silanol-terminated alpha-cristobalite SiO₂ (101) surface, 4.9 OH nm⁻², all single silanols, etch step (*O)3Si(OH) + HF(g) + NH3(g) → (*O)3SiF + H2O(g) + NH3(g) (HF replacing OH, with NH3 as the proton's relay), A = 1.63 nm² per surface cell / HSE06-D3(BJ)//r2SCAN+rVV10 (remark: not checked against measurements; a proton is already shared or passed in the adsorbed state; other bonds change too) / co-adsorption energy of both molecules before reaction (negative if bound) -1.76 eV